First-principles data

r2SCAN run on B₅BeTa₃ (No. 155), point defect Hᵢ finished: binding energy of a single interstitial H atom = -2.06 eV, ΔV_rel(H_i) = 2.7 Å3, change in total magnetic moment of the cell on adding one H atom = 0.00 μB
r2SCAN run on Co₁₂InN₃Zn₃ (No. 38), point defect Hᵢ finished: binding energy of a single interstitial H atom = 0.19 eV, ΔV_rel(H_i) = 1.3 Å3, change in total magnetic moment of the cell on adding one H atom = -0.74 μB, net magnetic moment reduction caused by one added H atom = 0.74 μB
r²SCAN+rVV10 run on TbSbTe (P4/nmm), interstitial H (remark: in a cell of 12 atoms, sensitive to the k-mesh) finished: binding energy of a single interstitial H atom = -0.85 eV
PBEsol run on Al₈Ge₁₀Tc₉ (No. 107), point defect Hᵢ finished: binding energy of a single interstitial H atom = -0.81 eV, ΔV_rel(H_i) = 3.4 Å3, change in total magnetic moment of the cell on adding one H atom = 0.00 μB
r2SCAN run on double perovskite Ba₂O₆SbSm, point defect Hᵢ (remark: 4f moments left out) finished: binding energy of a single interstitial H atom = -2.10 eV, ΔV_rel(H_i) = 12.3 Å3, change in total magnetic moment of the cell on adding one H atom = 0.97 μB
r²SCAN+U run on scheelite-type SrMoO4 (I41/a), interstitial H finished: binding energy of a single interstitial H atom = -0.67 eV, ΔV_rel(H_i) = 3.0 Å3, change in total magnetic moment of the cell on adding one H atom = 1 μB
r2SCAN run on Ni₂₄OsRu₃Zn₄ (No. 38), point defect Hᵢ finished: binding energy of a single interstitial H atom = 0.01 eV, ΔV_rel(H_i) = 1.5 Å3, change in total magnetic moment of the cell on adding one H atom = -1.48 μB, net magnetic moment reduction caused by one added H atom = 1.48 μB
r2SCAN run on Co₃Hf₂Ni (No. 166), point defect Hᵢ finished: binding energy of a single interstitial H atom = -0.20 eV, ΔV_rel(H_i) = 3.0 Å3, change in total magnetic moment of the cell on adding one H atom = -0.11 μB, net magnetic moment reduction caused by one added H atom = 0.11 μB
r2SCAN run on Zr5BSb3 (P63/mcm), interstitial H finished: binding energy of a single interstitial H atom = -0.34 eV, ΔV_rel(H_i) = 2.6 Å3, change in total magnetic moment of the cell on adding one H atom = 0.00 μB
r2SCAN run on Be₂C₂Si (No. 25), point defect Hᵢ finished: binding energy of a single interstitial H atom = -2.09 eV, ΔV_rel(H_i) = 2.3 Å3, change in total magnetic moment of the cell on adding one H atom = 0.00 μB
r2SCAN run on Al₂Os₂Si (No. 139), point defect Hᵢ finished: binding energy of a single interstitial H atom = -1.67 eV, ΔV_rel(H_i) = 5.8 Å3, change in total magnetic moment of the cell on adding one H atom = 0.00 μB
r2SCAN run on Si₁₅Tc₆W₂Zn (No. 107), point defect Hᵢ finished: binding energy of a single interstitial H atom = -1.60 eV, ΔV_rel(H_i) = 4.3 Å3, change in total magnetic moment of the cell on adding one H atom = 0.00 μB
r2SCAN run on LiMg3Cu4Sb4 (P-43m), interstitial H finished: binding energy of a single interstitial H atom = -0.91 eV, ΔV_rel(H_i) = 6.4 Å3, change in total magnetic moment of the cell on adding one H atom = 0.00 μB
r2SCAN run on Ga₇Ir₈Ru₈SiTi₈ (No. 216), point defect Hᵢ finished: binding energy of a single interstitial H atom = -1.22 eV, ΔV_rel(H_i) = 4.2 Å3, change in total magnetic moment of the cell on adding one H atom = 0.00 μB
r2SCAN run on Al₂O₇Si₂ (No. 14), point defect Hᵢ finished: binding energy of a single interstitial H atom = -3.05 eV, ΔV_rel(H_i) = 1.9 Å3, change in total magnetic moment of the cell on adding one H atom = 1 μB
r2SCAN run on N₄₈W₃₁ (No. 5), point defect Hᵢ finished: binding energy of a single interstitial H atom = 1.22 eV, ΔV_rel(H_i) = 1.9 Å3, change in total magnetic moment of the cell on adding one H atom = -1.23 μB
r2SCAN run on Fe8Al2Si (C2/m), interstitial H finished: binding energy of a single interstitial H atom = -0.29 eV, ΔV_rel(H_i) = 2.1 Å3, change in total magnetic moment of the cell on adding one H atom = -0.26 μB, net magnetic moment reduction caused by one added H atom = 0.26 μB
r²SCAN+rVV10 run on Nb₃Sb₄Te₃ (No. 229), point defect Hᵢ finished: binding energy of a single interstitial H atom = -0.21 eV, ΔV_rel(H_i) = 3.9 Å3, change in total magnetic moment of the cell on adding one H atom = 0.00 μB
r2SCAN run on Al₂₄OsRe₂₃Si₂₄ (No. 38), point defect Hᵢ finished: binding energy of a single interstitial H atom = -1.71 eV, ΔV_rel(H_i) = 3.3 Å3, change in total magnetic moment of the cell on adding one H atom = 0.00 μB
r2SCAN run on Ca₃La₃Pd₅RuSn₃ (No. 38), point defect Hᵢ finished: binding energy of a single interstitial H atom = 0.42 eV, ΔV_rel(H_i) = 8.7 Å3, change in total magnetic moment of the cell on adding one H atom = 0.00 μB
r2SCAN run on Be₃SiW₂ (No. 212), point defect Hᵢ finished: binding energy of a single interstitial H atom = -1.40 eV, ΔV_rel(H_i) = 3.0 Å3, change in total magnetic moment of the cell on adding one H atom = 0.00 μB
r2SCAN run on Ge₁₂Mo₁₁Si₁₂Tc (No. 38), point defect Hᵢ finished: binding energy of a single interstitial H atom = -1.31 eV, ΔV_rel(H_i) = 4.0 Å3, change in total magnetic moment of the cell on adding one H atom = 0.00 μB
r2SCAN run on CaPdSr (No. 62), point defect Hᵢ finished: binding energy of a single interstitial H atom = 0.58 eV, ΔV_rel(H_i) = 0.6 Å3, change in total magnetic moment of the cell on adding one H atom = 0.00 μB
r2SCAN run on half-Heusler LiMgSb, point defect Hᵢ finished: binding energy of a single interstitial H atom = -1.67 eV, ΔV_rel(H_i) = 3.2 Å3, change in total magnetic moment of the cell on adding one H atom = 0.96 μB